Compound  Symmetry  Case  Method  Remark  D(E) averaged from about 0.2 eV below to about 0.2 eV above EF [states/eV per atom]
YPd3Au4  Immm  (100) surface, 4.0 Å film  PBEsol  -  0.392
Ge2Ir2LaMg  P-3m1  -  rMS-RPBEl  -  0.653
Al6Ir5 (001) surface  Immm  6.3 Å film  r2SCAN  -  0.343
Ni3Sr2  -  (110) thin film, about 9 Å thick, with Ca for the outermost Sr  vdW-DF2  -  0.891
BaAu2SnSb  I-4m2  (100) surface, 7.1 Å film  HSE06  -  0.400
HfSiTi (101) surface  P4/nmm  9.9 Å film  rev-vdW-DF2  -  1.223
Hf3Se  Cmcm  (010) surface, 10.2 Å film  HSE06  -  0.684
RuV3 (001) surface  Cmcm  8.4 Å film  r2SCAN  -  0.998
Sc6In2N  Fm-3m  -  r2SCAN-L  -  1.014
Ta5Te2  I4/mmm  nanosheet, 2 layers  r2SCAN+D3(BJ)-ATM  -  0.590
CNbSnV (11-20) surface  P-6m2  6.3 Å film  PBEsol  -  0.832
AgCa2In (100) surface  Pmma  10.5 Å film  PBEsol  doubtful  0.706